double perovskite strontium aluminum tantalate, In dopant on a Sr site (InSr), doped with 12.5% indium by MS1 => net spin moment of the cell 0.998 μB, largest spin moment on one atom 0.521 μB
rhombohedral Fr3Cu3As2 (R-3m, No. 166), neutral H interstitial (H_i), 32 atoms/cell by hybrid DFT (HSE06) => computed widest gap near the Fermi level 1.052 eV, computed gap between filled and empty levels 0.000 eV
orthorhombic Cs5Nb2S4Br9 (Immm, No. 71), neutral Nb self-interstitial (Nb_i), 40-atom cell, μ_i = μ_i(pure element) by MACE-MPA-0 (machine-learned potential) => formation energy -0.30 eV
K2CuVS4 (Fddd), As substituting for S, 1 in 16 by hybrid DFT (HSE06) => lattice constant a 5.445 Å, lattice constant b 13.11 Å, lattice constant c 23.05 Å, mean distance from the doped site to its 2 nearest neighbours 2.351 Å, change in volume per atom 1.115 %
SrIrNiZn (R3m), (11-20) surface, 8.4 Å film by hybrid DFT (HSE06) => density of states within about 0.2 eV of the Fermi level 0.444 states/eV per atom
trigonal CoAg(11-20) slab (P3m1, No. 156), film thickness 6.7 Å by HSE12 => computed band gap 0.00 eV
Zr3GaN2 (P63/mmc), P substituting for N, 1 in 12 by hybrid DFT (HSE06) => density of states within about 0.4 eV of the Fermi level 0.339 states/eV per atom
hexagonal MgLaPd (P-62m, No. 189), neutral La on the Mg site (LaMg), 27-atom cell, μ_i = μ_i(pure element) by AM05 (remark: doubtful: it includes the strain energy of another functional's geometry) => formation energy 0.45 eV
Sn2GeSi2 (C2/m), (110) surface, 8.2 Å film, hydrogen-capped by hybrid DFT (HSE06) => computed smallest direct gap 2.081 eV
TiCo2Si (Fm-3m), (110) surface, 8.0 Å film by vdW-DF2 (remark: doubtful) => work function 4.59 eV
orthorhombic Ni4Al(001) slab (Imma, No. 74), film thickness 5.9 Å by DFT (r2SCAN) => mean distance to the nearest neighbour 2.362 Å, distance between the film's outermost nuclei 4.615 Å, shortest distance between two atoms 2.308 Å
Sr4Mg3Al (P4/mmm), neutral Mg vacancy (8-fold site), 32-atom cell by HSEsol => density of states within about 0.4 eV of the Fermi level 0.643 states/eV per atom
Hg3CdS2Te2 (Cm) by DFT (r2SCAN) => density of states within about 0.4 eV of the Fermi level 0.078 states/eV per atom
tetragonal BaMgAu (P4/nmm, No. 129) by r2SCAN+SOC => formation energy -0.59 eV/atom
Ti2ZnN (P63/mmc), Sb substituting for Zn, 1 in 8 by PET-MAD-S 1.6 (machine-learned potential) => substitution energy -0.79 eV
Zn2CuAl2Te6 (P1) by PET-OMat-S (machine-learned potential) => formation energy -0.36 eV/atom
monoclinic VAu7Cu8 (C2/m, No. 12), far configuration by DFT (r2SCAN) => shortest distance between the two V atoms 4.559 Å
hexagonal TaWC2(11-20) slab (P-6m2, No. 187), film thickness 4.4 Å by SOGGA (remark: doubtful: it includes the strain energy of another functional's geometry) => surface energy 3.66 J/m2
monoclinic TaMo2Si6(100) slab (C2/m, No. 12), film thickness 17.8 Å by DFT (r2SCAN) => density of states within about 0.2 eV of the Fermi level 0.299 states/eV per atom
monoclinic scandium tantalate (P2/m, No. 10), atomically thin sheet, 3-layer-thick film by HISS+SOC => share of 589 nm light that the free film absorbs 0.000 %, share of 193 nm light that the free film absorbs 3.273 %
tetragonal Ti2Fe (I4/mmm, No. 139) by MACE-MPA-0 (machine-learned potential) (remark: without LO-TO splitting) => highest zone-center phonon frequency 317 cm-1
Zn5HgSe6 (P1) by rev-vdW-DF2 (remark: doubtful) => hole mass (harmonic mean over directions) 0.449 m_e
Pd3CuSe6 (R3), Ni substituting for Pd (site 1 of 3), 1 in 12 by DFT (r2SCAN) => density of states within about 0.4 eV of the Fermi level 0.427 states/eV per atom
triclinic Na2SVO4F3 (P-1, No. 2), neutral vanadium on the S site, 44 atoms/cell by r2SCAN+D3(BJ) => net spin moment of the cell 7 μB, largest spin moment on one atom 1.593 μB